Formula; Space group; Theory; Remark; Result
Al5 In1 Sr5; P6̄m2, hexagonal; r2SCAN; -; "average net Bader charge per Sr atom 1.23 e; average net Bader charge per In atom -2.24 e; average net Bader charge per Al atom -0.78 e"
Ag3 Mg4 Sr2 Zn1; P4̄m2, tetragonal; r2SCAN; -; "hyperbolic bandwidth 0.00 eV; mean imaginary dielectric constant ε₂ due to interband transitions at wavelengths of 800 to 2500 nm 42"
Ag1 Al3 Pd2; P4/mmm, tetragonal; r2SCAN; -; "unscreened Drude plasma frequency ħω_p 7.53 eV; minimum unscreened ħω_p over polarizations 7.17 eV; energy of the lowest-lying plasmon 16.80 eV; −Re(ε)/Im(ε) at a wavelength of 633 nm 0.03; solar absorptivity of the opaque material 31 %; visible light transmittance of a 10 nm film 31 %"
G-phase Nb6Fe16Si7; Fm-3m; r2SCAN; metallic, and in good metals electrons carry most of the heat; "K/μ 2.07; longitudinal speed of sound 6.33 km s⁻¹; S-wave velocity VS 3.43 km s⁻¹; average sound speed v_avg 3.83 km s⁻¹; Debye temperature θD 489 K; lower limit of lattice thermal conductivity 1.3 W/mK"
Ga1 Ni6 Sb1; P4/mmm, tetragonal; r2SCAN; -; incompressibility 196 GPa
Y6Ge3Se2S; C2/m; r2SCAN; -; "ε″ (interband, 3 eV) 8.1; ε″ (interband, 5 eV) 7.5"
Bi1 Cl1 Hg1 O2; P2₁/m, monoclinic; r2SCAN+rVV10; -; electron band mass 1.00 m₀
Ba1 Sn3; P6₃/mmc, hexagonal; r2SCAN; -; "average volume of barium atoms by Bader partitioning 29.2 Å³; average volume of tin atoms by Bader partitioning 33.4 Å³"
Mn1 Rh4 Zn3; Pmmm, orthorhombic; r2SCAN; -; "plasma frequency 4.87 eV; Fermi velocity vF (rms) 4.75 ×10⁵ m/s; λ × ρ0 10.9 ×10⁻¹⁶ Ω m²; lowest plasma frequency ωp 4.01 eV; maximum Drude plasma frequency 5.69 eV; best-axis ρλ 7.71 ×10⁻¹⁶ Ω m²"
Ge13 P1 Si18; Pm, monoclinic; r2SCAN; -; density of states at the Fermi energy 0.092 per eV per atom
Ca1 Hf1 Mg14; P4/mmm, tetragonal; r2SCAN; -; E_form 0.05 eV/atom
Ba1 Ga1 In2; Amm2, orthorhombic; r2SCAN; -; "Ba 5d PDOS at EF (states/eV/Ba atom) 0.50; In 5s PDOS at EF (states/eV/In atom) 0.067; In 5p PDOS at EF (states/eV/In atom) 0.26; Ga 4s PDOS at EF (states/eV/Ga atom) 0.078; Ga 4p PDOS at EF (states/eV/Ga atom) 0.37"